DFT results

HSE06 predicts that the neutral v_N defect (site 5 of 5) in triclinic Nb6WC2N5 (#1) (28-site supercell) has a density of states N(E) averaged over approximately EF ± 0.4 eV of 0.212 states/eV per atom.
GGA-PBEsol gives the Sb_P defect in tetragonal iron palladium phosphide FePdP (#129) (substituted fraction x = 1/8) a density of states N(E) averaged over approximately EF ± 0.4 eV of 0.878 states/eV per atom, a DOS spin polarization near EF of -41.25 %, a total magnetization of the cell of 5.127 Bohr magnetons and a largest atomic spin magnetic moment of 0.702 Bohr magnetons.
vdW-DF predicts that Ta substituting for Sc in Sc2IrAl (Fm-3m) (1 in 16) has a density of states N(E) averaged over approximately EF ± 0.4 eV of 0.501 states/eV per atom.
r²SCAN gives the neutral Au_i defect in triclinic AuSe6Br2 (#2) (27-site supercell) (remark: doubtful: the average over energy may be far from the value at the Fermi level itself, and can even change the other way) a density of states N(E) averaged over approximately EF ± 0.4 eV of 0.243 states/eV per atom.
HISS predicts that the neutral v_Y defect in tetragonal YPt2Zn intermetallic (#123) (32-site supercell) has a density of states N(E) averaged over approximately EF ± 0.4 eV of 0.239 states/eV per atom.
r²SCAN gives the neutral v_Cu defect (site 3 of 4) in tetragonal RhPd2Cu9 intermetallic (#123) (48-site supercell) a density of states N(E) averaged over approximately EF ± 0.4 eV of 0.555 states/eV per atom.
HSE06 gives the Al_Mg defect in tetragonal barium magnesium silicide BaMg2Si2 (#139) (substituted fraction x = 1/10) a density of states N(E) averaged over approximately EF ± 0.4 eV of 0.251 states/eV per atom.
r²SCAN predicts that trigonal La2Pt3NiIn2 intermetallic (#156) has a density of states N(E) averaged over approximately EF ± 0.4 eV of 0.505 states/eV per atom.
vdW-DF2 gives the neutral Ti_Ir defect in hexagonal titanium iridium germanide Ti3Ir2Ge3 (#189) (24-site supercell) (remark: doubtful: the average over energy may be far from the value at the Fermi level itself, and can even change the other way) a density of states N(E) averaged over approximately EF ± 0.4 eV of 0.841 states/eV per atom.
r²SCAN predicts that the Sb_Pt defect in alpha-Pt2Si (dopant: Sb, 25%) has a density of states N(E) averaged over approximately EF ± 0.4 eV of 0.391 states/eV per atom.
BEEF-vdW predicts that hexagonal GdPdCd intermetallic (#189) (remark: doubtful: the average over energy may be far from the value at the Fermi level itself, and can even change the other way) has a density of states N(E) averaged over approximately EF ± 0.4 eV of 1.269 states/eV per atom and a DOS spin polarization near EF of -45.95 %.
r²SCAN+D3(BJ) predicts that Hf2Zr2NbS10 (P3m1) has a density of states N(E) averaged over approximately EF ± 0.4 eV of 0.202 states/eV per atom.
LAK predicts that Cd substituting for Zn in Hf3PtCu2Zn3 (P-62m) (16.7% Cd) has a density of states N(E) averaged over approximately EF ± 0.4 eV of 0.592 states/eV per atom.
MS0 predicts that the neutral v_Zr defect in trigonal hafnium zirconium platinum telluride HfZrPtTe6 (#156) (36-site supercell) has a density of states N(E) averaged over approximately EF ± 0.4 eV of 0.352 states/eV per atom.
HSE12s predicts that a neutral O interstitial in SrPt2Zn3 (P6/mmm) (36-atom cell) has a density of states N(E) averaged over approximately EF ± 0.4 eV of 0.281 states/eV per atom.
vdW-DF2 gives Mg substituting for Sc in ScHfSb (P4/nmm) (1 in 8) a density of states N(E) averaged over approximately EF ± 0.4 eV of 0.793 states/eV per atom.
LDA gives hexagonal NbMo3S4Se4 (#187) a density of states N(E) averaged over approximately EF ± 0.4 eV of 0.232 states/eV per atom.
SG4 gives the Au_Ga defect (site 2 of 3) in orthorhombic Ca2ZnGa4Al3 intermetallic (#21) (substituted fraction x = 1/12) a density of states N(E) averaged over approximately EF ± 0.4 eV of 0.235 states/eV per atom.
r²SCAN-L gives the neutral v_Nb defect (site 1 of 4) in orthorhombic ordered Ta0.125Nb0.875P (#35) (32-site supercell) a density of states N(E) averaged over approximately EF ± 0.4 eV of 0.419 states/eV per atom.
TM gives the In_Nb defect in L12 NbRu3 (substituted fraction x = 1/8) a density of states N(E) averaged over approximately EF ± 0.4 eV of 1.160 states/eV per atom.
HSE06 predicts that Zn substituting for As (9-fold site) in CaRh6As4 (P-6m2) (1 in 12) has a density of states N(E) averaged over approximately EF ± 0.4 eV of 0.351 states/eV per atom.
HSE06 gives Cr12GaSn2 (I4/m) a density of states N(E) averaged over approximately EF ± 0.4 eV of 0.371 states/eV per atom and a formation energy referenced to the I4/m phases of Cr4Sn and Cr4Ga of -2.579 meV/atom.
HSE06 predicts that tetragonal Cr4BC (#97) has a density of states N(E) averaged over approximately EF ± 0.4 eV of 0.484 states/eV per atom.
r²SCAN gives orthorhombic plutonium osmium boride PuOsB2 (#62) a density of states N(E) averaged over approximately EF ± 0.4 eV of 0.562 states/eV per atom, a DOS spin polarization near EF of 58.72 % and a largest atomic spin magnetic moment of 4.440 Bohr magnetons.